Calculated properties

Formula & Space group & System & Functional & Result \\
\hline
B2 Ca1 Ir2 & No. 70 & r2SCAN structure, axes a < b < c & r2SCAN & specific Sharvin conductance, (001) plane 0.128 ×10¹⁵ S/m²; specific Sharvin conductance, (100) plane 0.157 ×10¹⁵ S/m²; specific Sharvin conductance, (010) plane 0.233 ×10¹⁵ S/m²; specific Sharvin conductance, (110) plane 0.184 ×10¹⁵ S/m²; specific Sharvin conductance, (101) plane 0.167 ×10¹⁵ S/m²; specific Sharvin conductance, (011) plane 0.203 ×10¹⁵ S/m² \\
orthorhombic CuS & - & r2SCAN structure, axes a < b < c & PBEsol & specific Sharvin conductance, (111) plane 0.412 ×10¹⁵ S/m² \\